Calculated properties

When substitutional Se on the Si site at the 30° Shockley partial dislocation in cubic elemental silicon [Fd-3m, no. 227] (Burgers vector 1/6⟨112⟩, line along ⟨110⟩, glide plane (111), core structure: glide set, with its core atoms paired along the line, one defect per 15.4 Å of line) is calculated with r²SCAN, the distance between Se and its closest neighboring atom at the core, charge 0 is 2.34 Å, the Löwdin charge on Se at the dislocation core in charge state 0 is -0.11 e, the distance r from the core center, most stable site, charge state 0 is 1.4 Å and the excess Voronoi volume of its most stable site in the clean dislocation core, for charge state 0 is 8.2 %. We ran r²SCAN on Se on N's site at the threading screw (c-type) dislocation in AlN [P63mc] (Burgers vector [0001], line along [0001], lowest core structure found, one defect per 10.0 Å of line) and found that its shortest interatomic distance from Se in the bulk crystal (charge state +1) is 2.28 Å and its net charge on the selenium atom from Löwdin population analysis, for the bulk defect with total charge +1 is -0.15 e.